An O atom (bonded to 1 In and 2 Ga; 3.58 Å from the defect) at an O vacancy holding two H (charge 0; as two H on metals; the missing O was bonded to 2 In and 2 Zn; nearest metals Zn at 1.8 Å, Zn at 2.0 Å, In at 2.2 Å, Ga at 3.4 Å and Ga at 3.5 Å) in amorphous InGaZnO4 (cooled at 270 K/ps) was studied in HSE06 on r2SCAN geometries (remark: such values missed their lab check; a learned potential made the glass; includes a lasting rearrangement of the glass), where its quadrupole coupling C_Q of ¹⁷O equals 4.47 MHz.